formula  symmetry  case  theory  remark  result
unsupported 6-cation-layer Hf0.5Zr0.5O2 (-111) slab cleaved from the monoclinic P21/c phase  -  Hf and Zr on alternating cation planes, unpassivated surfaces, 1 Mg_Hf and 1 V_O per 44 Å² supercell, dopants in the next-to-outermost cation layer  LDA on r2SCAN+rVV10 geometries  not checked against measurements; includes a move of the O vacancy to the surface  E_sol(Mg), rock-salt MgO consumed, monoclinic HfO2 released 1.284 eV per Mg; change in vacuum-level offset upon doping (face nearer the dopants minus far face) -0.66 eV
MgF2(110) slab  -  reaction Mg* + F* + Hacnac(g) → Mg(acnac)* + HF(g) (acnac = 4-iminopent-2-en-2-olate) at a top Mg atom (originally bonded to 5 F), simulation cell with a 1.58 nm² cross-section parallel to the surface  r2SCAN+rVV10  not checked against measurements  reaction energy of ligand uptake -0.13 eV
bare alpha-Al2O3 (0001)  -  surface Al atom (bonded to 3 O, and to P of the adsorbate; 0.2 Å above the adsorbate-free surface's top heavy atom) beside intact adsorbed PCl3, θ = 0.73 nm⁻²  PBEsol ΔSCF on r2SCAN+rVV10 geometries  its lab check passed, but had no case like this; at best metastable, as a reacted form is lower  aluminum 2p3/2 core-electron binding energy shift (ΔCEBE) from the same level in the substrate -0.15 eV
amorphous form of Ga2O3  -  O atom (bonded to 3 Ga; 2.74 Å from the defect) at an O vacancy (charge 0; the missing O was bonded to 3 Ga; nearest metals Ga at 1.4 Å, Ga at 1.5 Å, Ga at 2.8 Å, Ga at 3.2 Å and Ga at 3.3 Å)  HSE06 on r2SCAN geometries  such values missed their lab check; a learned potential made the glass  ¹⁷O quadrupolar coupling constant C_Q 6.26 MHz
cleavage of the Si–C bond in Si(OH)3-CH3, a molecular model of low-k organosilicate glass, by the F⁻ ion in water  -  dissociative alternative pathway (not the lowest found), 4 added explicit waters, etchant concentration 1 M  r2SCAN-D4/SMD//B3LYP-D4  this method missed its lab check; rough, as a constrained structure stands in for a saddle  ΔG‡(25 °C, largest rise from reactants or any earlier minimum) 172.3 kJ mol⁻¹
the reaction Al(CH3)2Cl* → Al(CH3)2* + Cl* on Al-terminated θ-CuAl2(001) precovered with 2.2 dmap per nm²  -  1.83 nm² cell, dmap: 1-dimethylamino-2-propoxide  harmonic transition-state theory on r2SCAN+rVV10//rev-vdW-DF2  the same calculation in rev-vdW-DF2 missed its lab check on clean surfaces' barriers; the surface itself rearranges; getting through the layer probably has a higher barrier; may be too fast, as any rise to the separated fragments isn't counted  log10 of the forward rate constant in s⁻¹ at 200 °C 5.3; log10 of the forward rate constant in s⁻¹ at 300 °C 6.5; log10 of the forward rate constant in s⁻¹ at 400 °C 7.3; log10 of the reactive sticking probability at 300 °C, assuming no blocking by the layer 0.0
wurtzite aluminium nitride  #186  gallium substituting for aluminum, charge-neutral  r2SCAN + T-matrix  not checked against measurements  lowest-lying phonon scattering resonance frequency, phase-shift derived, sharp or broad 5.9 THz
Ga-Zn-O in the amorphous phase (Ga:Zn at. ratio 1:1)  -  Ga atom (bonded to 4 O; 3.24 Å from the defect) at an O vacancy holding one H (charge +1; as H on metal; the missing O was bonded to 1 Ga and 2 Zn; nearest metals Zn at 2.0 Å, Ga at 2.1 Å, Zn at 2.3 Å, Ga at 2.9 Å and Ga at 3.2 Å)  HSE06 on r2SCAN geometries  such values missed their lab check; a learned potential made the glass; the sign means little, as η is near 1  ⁷¹Ga quadrupole coupling constant (C_Q) -12.4 MHz
amorphous InGaZnO4 network  -  one Kr atom, static structure, most stable location in one simulation box, center-to-nearest-atom distance in undisturbed glass: 1.2 Å, shortest contact: Kr···O 2.70 Å  r2SCAN+rVV10  a learned potential made the glass; bonds of the glass change  ω_harm of the guest (highest mode, fixed host) 160 cm^-1; 2nd highest harmonic frequency of the guest (host atoms fixed) 140 cm^-1; 3rd highest harmonic frequency from the guest-only partial Hessian 90 cm^-1
wurtzite gallium mononitride  -  calcium–fluorine complex (Ca(Ga)–F(i)), charge -1, C1 symmetry, local vibrational mode: the 5th highest of 9, mostly of atoms other than the defect's F, in a phonon gap  r²SCAN  its lab check passed, but had no case like this  isotopic shift in harmonic frequency on replacing ¹⁴N with ¹⁵N at a site 2.36 Å from the defect's F -9.7 cm^-1
ScAl  Pm-3m  antisite disorder, long-range order parameter 0.00, where 1 is ordered and 0 random, begun with parallel moments  LDA on PBEsol geometries  the lattice partly rebuilt itself on relaxing; a cell changed shape, which a film might not allow; relaxed without spin  mean absolute local magnetic moment 0.00 μ_B; max. abs. site magnetic moment 0.00 μ_B
reaction Si3H8* + Cl* → SiH3SiH2SiH2* + HCl* on Si-terminated MnP-type RhSi(011) (axes b < a < c) precovered with 7.6 Cl per nm²  -  1.58 nm² of surface per periodic cell  harmonic transition-state theory on r2SCAN+rVV10//rev-vdW-DF2  the same calculation in rev-vdW-DF2 missed its lab check on clean surfaces' barriers; an adsorbed state may be short-lived; the layer rearranges into a higher form than its reference, and a lower one may exist; may be too fast, as any rise to the separated fragments isn't counted  log10 of the forward rate constant in s⁻¹ at 200 °C, per site at unit coverages 0.5; log10 of the forward rate constant in s⁻¹ at 300 °C, per site at unit coverages 2.2; log10 of the forward rate constant in s⁻¹ at 400 °C, per site at unit coverages 3.5